Simulation summary

BaCdSeSO8 (P1) was studied in r2SCAN-L, where its computed VBM–CBM gap equals 3.8 eV.
the (110) Ti2TaFe surface (P4/mmm, tetragonal) (d_slab = 8.4 Å) was studied in DFT (PBEsol), where its density of electronic states g(E) within roughly 0.2 eV on either side of the Fermi level equals 0.940 states/eV per atom.
the (010) YNiGa surface (Pnma, orthorhombic) (d_slab = 4.2 Å) was studied in HSE12, where its computed VBM–CBM gap equals 0.0 eV.
Ta substituting for Hf (site 2 of 3) in Hf3S4Te2 (P3m1) (1 in 12) was studied in DFT (LDA), where its density of electronic states g(E) within roughly 0.4 eV on either side of the Fermi level equals 0.306 states/eV per atom.
Li substituting for Ni in NbIrNiZn (I-4m2) (1 in 8) was studied in HSE03 (remark: doubtful: the average over energy may be far from the value at the Fermi level itself, and can even change the other way), where its density of electronic states g(E) within roughly 0.4 eV on either side of the Fermi level equals 0.305 states/eV per atom.
Ni5Co6 (C2/m, monoclinic) was studied in EAM (force field), where its G_Hill equals 72.57 GPa, its Hill Young's modulus EH equals 191.8 GPa, its highest Gamma-point phonon wavenumber of the calculated cell equals 301.2 1/cm, its Poisson's ratio (Voigt–Reuss–Hill average) equals 0.322, its polycrystalline longitudinal elastic wave velocity vl equals 5.584 km s⁻¹ and its polycrystalline transverse sound velocity equals 2.864 km s⁻¹.
Within DFT (r2SCAN), the (100) surface of BaIr2Sn2 (P4/nmm) (4.5 Å film) is found to have a specific surface energy of 0.8 J/m².
Within r2SCAN+D4, the neutral N_i defect in Au6Si (P4/mmm, tetragonal) (28-atom supercell) is found to have a density of electronic states g(E) within roughly 0.4 eV on either side of the Fermi level of 0.288 states/eV per atom.